Al$_2$In$_6$N$_5$P$_3$ (Cm, No. 8), neutral P vacancy ($\mathrm{V_{P}}$) (site 2 of 3), 32 atoms per supercell by LDA => D(E) averaged from about 0.4 eV below to about 0.4 eV above E$_F$ 0.115 states/eV per atom
InNi$_4$Y (F-43m, No. 216), substitutional Co impurity at the Ni site ($\mathrm{Co_{Ni}}$), substituted fraction x = 1/16 by PBEsol (remark: doubtful) => net spin magnetization integrated over the cell 0.596 μB
CsMg$_4$SbBi$_2$ (P4/mmm, No. 123), neutral interstitial Cs ($\mathrm{Cs_{i}}$), relative to the pure elements, supercell of 32 atoms by PET-OMat-S (machine-learned potential) => defect formation enthalpy ΔH$_f$ 2.63 eV
Ta$_2$CN (11-20) (P3m1, No. 156), 4.8 Å slab by r2SCAN => surface energy 1.56 J/m²
Sn3Ge9Si2 (P1), neutral Ge vacancy (site 2 of 9), 28-atom cell by rev-vdW-DF2 => theoretical energy gap between occupied and unoccupied states 0.000 eV
AlIn$_3$O$_6$ (P-6m2, No. 187), neutral Al-on-In antisite ($\mathrm{Al_{In}}$) (5-fold site), 30 atoms per supercell by evGW@r²SCAN => theoretical largest gap near E$_F$ 3.345 eV, theoretical energy gap between occupied and unoccupied states 3.345 eV
Nb$_2$CuSe$_6$, substitutional Sb impurity at the Se site ($\mathrm{Sb_{Se}}$) (site 2 of 3) in a sheet, substituted fraction x = 1/18 by mBEEF (remark: doubtful) => WF 5.43 eV
Co4Pt3 (I4/mmm) by r²SCAN+rVV10 => D(E) averaged from about 0.2 eV below to about 0.2 eV above E$_F$ 0.791 states/eV per atom, spin polarization near the Fermi level -61.73 %, largest local magnetic moment (spin contribution) 2.079 μB
Mo$_2$Ta$_4$Zr$_2$SiGe$_3$ (C2, No. 5) by r2SCAN => ΔE$_f$ -0.39 eV atom⁻¹
Li2ZnGeS4 (Pc) by r2SCAN => unit-cell parameter a 6.248 Å, cell length b 6.542 Å, lattice parameter c 10.02 Å
CrTiAs (P-62m, No. 189) by PBEsol => unit-cell parameter a 6.555 Å, lattice parameter c 3.291 Å, theoretical density 7.110 g/cm³, mean nearest-neighbor separation 2.459 Å, shortest interatomic contact 2.354 Å
GaIn$_3$ScN$_5$ (R3m, No. 160), substitutional Al impurity at the In site ($\mathrm{Al_{In}}$) (site 1 of 3), substituted fraction x = 1/9 by PET-MAD-S 1.6+D3(BJ) (machine-learned potential) => substitution energy E$_{sub}$ -2.98 eV
RhPtNi2Ge2 (P4mm), neutral Rh-on-Ni antisite, 24-atom cell, from the pure elements by PET-OMat-S (machine-learned potential) => defect formation enthalpy ΔH$_f$ 0.33 eV
CuTiHf (110) (P4/mmm, No. 123), 8.6 Å slab by HISS => WF 4.11 eV
Al2C (P63/mmc), Pb substituting for Al, 1 in 36 by rVV10 => D(E) averaged from about 0.4 eV below to about 0.4 eV above E$_F$ 0.120 states/eV per atom
Ga$_2$HgS$_2$Se$_2$ (C2, No. 5), neutral interstitial Li ($\mathrm{Li_{i}}$), relative to the pure elements, supercell of 35 atoms by PBEsol => defect formation enthalpy ΔH$_f$ -0.88 eV
HgSb2 (I41/amd), (110) surface, 6.2 Å film by r2SCAN => surface energy 0.51 J/m²
Mn4RhCo3 (I4/mmm) by AM05 => D(E) averaged from about 0.2 eV below to about 0.2 eV above E$_F$ 0.797 states/eV per atom, spin polarization near the Fermi level 80.08 %, largest local magnetic moment (spin contribution) 2.884 μB
Cd$_3$MgO$_4$ (Cmmm, No. 65) by SOGGA => theoretical E$_{gap}$ 0.00 eV
φ-AgIn2 (I4/mcm), Ti substituting for In, 1 in 16 by HSE06 (remark: doubtful: the cell isn't fully relaxed) => D(E) averaged from about 0.4 eV below to about 0.4 eV above E$_F$ 0.366 states/eV per atom, spin polarization near the Fermi level 4.82 %, net spin magnetization integrated over the cell 1.749 μB, largest local magnetic moment (spin contribution) 1.621 μB
double perovskite IrCeSr$_2$O$_6$ (010), 5.8 Å slab by HSE06 => largest local magnetic moment (spin contribution) 0.441 μB
MnCuGa (P-6m2), (11-20) surface, 10.2 Å film by BEEF-vdW => WF 4.71 eV
Mg3YCu3 (P63/m) by PET-MAD-S 1.6 (machine-learned potential) (remark: without LO-TO splitting) => highest optical phonon frequency at Γ 285 cm-1
Cu$_4$AuGd (F-43m, No. 216), neutral interstitial C ($\mathrm{C_{i}}$), 24 atoms per supercell by PBEsol+U => D(E) averaged from about 0.4 eV below to about 0.4 eV above E$_F$ 0.398 states/eV per atom, spin polarization near the Fermi level -2.83 %, net spin magnetization integrated over the cell 28.9 μB, largest local magnetic moment (spin contribution) 6.913 μB
AlInS$_3$ (C2/m, No. 12), neutral Al-on-In antisite ($\mathrm{Al_{In}}$), relative to the pure elements, supercell of 30 atoms by mBEEF (remark: doubtful: it includes the strain energy of another functional's geometry) => defect formation enthalpy ΔH$_f$ -1.32 eV
Al$_5$Ni$_2$Rh$_2$Ir (R3m, No. 160), substitutional Si impurity at the Al site ($\mathrm{Si_{Al}}$) (next to 1 Ir, 1 Ni and 6 Rh), dopant: Si, 5% by OFR2 => D(E) averaged from about 0.4 eV below to about 0.4 eV above E$_F$ 0.403 states/eV per atom
InSc$_2$N$_3$ (001) (Cmcm, No. 63), 4.5 Å slab by HSE06 => IP 4.62 eV
ZrMg$_2$O$_4$ (010) (C2/m, No. 12), 8.3 Å slab by HSE06 => theoretical E$_{gap}$ 3.38 eV
ZnTbRbTe$_3$ (Cmcm, No. 63) by PBEsol (remark: not the ground state) => largest local magnetic moment (spin contribution) 5.827 μB
PtIrYSi$_2$ (100) (P4/nmm, No. 129), 10.2 Å slab by PBEsol => surface energy 1.90 J/m²
SbS$_2$ (C2/m, No. 12), free-standing 2D crystal, 2-layer slab by HISS (remark: doubtful) => EA 3.65 eV
Al$_3$Ga$_2$BAs$_6$ (Cm, No. 8) by B3LYP => theoretical E$_{gap}$ 1.79 eV